Simulation summary

* BaPd₂CSe [P4mm, no. 99], (100) plane strained biaxially by -1%: DFT (PBEsol) lattice constant c 6.243 Å, density 7.857 g/cm³, mean distance to the nearest neighbour 2.455 Å, shortest distance from Ba to its first shell of neighbours 3.175 Å, longest distance from Ba to its first shell of neighbours 3.333 Å, strain normal to the (100) plane 1.001 %